SevenNet-0+D3(BJ) (machine-learned potential) predicts that K2TaNbO6 in Fm-3m has a formation energy per atom of -2.65 eV per atom.

DFT (PBE) predicts that Sc substituting for Hf (site 2 of 3) in Hf6ZrC7 in R-3m (16.7% Sc) has an a-axis length of 3.294 Å, a lattice parameter c of 56.58 Å, an average bond length at the dopant site (6 nearest neighbors) of 2.358 Å and a relative variation of the volume per atom of 0.283 %.

PBE+D3(BJ) predicts that Bi substituting for Se in ZrHfS3Se in P3m1 (1 in 4) has an energy of substitution of 2.22 eV.

DFT (PBE) predicts that a 2D sheet of HfSSe in P3m1 (thickness of 2 layers) has an ionization potential (IP) of 5.70 eV.

DFT (PBEsol) predicts that the (010) surface of RuVO4 in Cmmm (13.1 Å film) has a specific surface energy of 0.79 J/m^2.

DFT (PBEsol) gives the (001) surface of rock-salt AgCl in Fm-3m (10.9 Å film) an electron affinity (EA) of 4.52 eV. In the lab, AgCl (Fm-3m) shows an electron affinity of 3 eV.

DFT (PBE) predicts that a (10-10)-oriented surface of 4H-copper (8.9-Å-thick slab) has a ⟨d_NN⟩ of 2.530 Å, a z_max − z_min of the slab's atomic positions of 7.819 Å and a min. internuclear distance of 2.491 Å.

DFT (PBEsol) predicts that the (100) surface of HfWO4 in Cmmm (10.1 Å film) has an average DOS within approximately ±0.2 eV of the Fermi level of 0.437 states/eV per atom.

DFT (PBEsol) predicts that a (100)-oriented surface of Ge2NiPt in Pmn21 (3.6-Å-thick slab) (remark: doubtful) has a workfunction of 4.91 eV.

DFT (PBE) gives N_O (site 2 of 2) in AlGaO3 in R32 (4.17% N substitution) a net μ_spin per cell of 1 μ_B and a maximum spin magnetic moment on a single atom of 0.544 μ_B.

r2SCAN+D3(BJ) predicts that a 2D sheet of arsenolamprite (arsenic) (thickness of 5 layers) has an ionization potential (IP) of 4.47 eV.

DFT (PBEsol) predicts that a neutral Te-on-Se antisite in a sheet of ScSbSeTe2 (35-atom cell) (remark: doubtful) has an ionization potential (IP) of 4.93 eV.